Computed values

crystal	space group	functional	result
CsScSnBr6	P312	HSE06	calculated E$_g$ 3.65 eV
Nd6N3S4Br	Pnma	r2SCAN	m$_e$*[100] 1.4 m_e; m$_e$*[010] 1.4 m_e; conduction-band effective mass along c 15 m_e
C15H10Cl3NO2	P-1	r²SCAN+rVV10	electron effective mass m$_e$* at 8° from a 7.0 m_e; electron mass 13° off the c-axis 29 m_e
monoclinic La$_8$RhIn$_2$	C2/m	r2SCAN	plasma frequency ω$_p$ 2.29 eV; Fermi-surface rms average of v$_F$ 2.54 ×10⁵ m/s; resistivity–mean free path product (ρλ) 25.5 ×10⁻¹⁶ Ω m²; min. plasma freq. 1.81 eV; largest principal value of ω$_p$ 2.76 eV; ρλ product along the best axis 18.5 ×10⁻¹⁶ Ω m²
orthorhombic K$_2$NaTlP$_2$	Ibam	r²SCAN+rVV10	energy above the ground-state hull 29 meV per atom; cohesive energy E$_c$ 2.49 eV/atom; mass per unit volume 3.69 g/cm³; formation enthalpy with spin-orbit coupling -0.417 eV/atom
Mn2CoPt9	P4/mmm	r2SCAN	formation energy -0.38 eV/atom
C14H11ClN4O2S	P-1	HSE06	calculated smallest direct band-gap energy E$_g$,dir 2.97 eV; calculated band gap with SOC 2.95 eV
monoclinic Ba$_3$Sc$_2$Ge$_4$O$_{14}$	C2	r2SCAN	cell volume per atom 14.9 A^3/atom
La3Pd2In9	Immm	r2SCAN	cell volume per atom 24.9 A^3/atom
V11Ga	Immm	r2SCAN	avg. Bader vol. (V) 13.2 Å³; avg. Bader vol. (Ga) 17.9 Å³
Ag3TiF8	C222	HSE06	largest absolute integrated magnetization in any Ag atomic sphere 0.27 μB; largest absolute integrated magnetization in any F atomic sphere 0.13 μB
pyroxene SrCoGe$_2$O$_6$	-	r²SCAN+U	V$_{zz}$(Sr) 7.44 ×10²¹ V/m²; EFG asymmetry (Sr) 0.12; magnitude of e²qQ/h at the Sr site 54.9 MHz; Sr NQR frequency ν$_{NQR}$ (highest line) 9.13 MHz; V$_{zz}$(Co) 9.73 ×10²¹ V/m²; EFG asymmetry (Co) 0.31
orthorhombic C$_6$HN$_2$OS$_4$	Fdd2	r²SCAN+rVV10	dip position in the reflection spectrum 520 nm; dip reflectance 6 %
YGa	Cmcm	r2SCAN	elastic stiffness C44 47.7 GPa; elastic stiffness C55 74.5 GPa; elastic stiffness C66 45.8 GPa
monoclinic Mn$_5$Cr$_3$O$_{16}$	Cm	r²SCAN+U	elastic stiffness C46 -0.1 GPa
monoclinic VSe$_4$At	C2/c	r²SCAN+rVV10	formation energy -0.41 eV/atom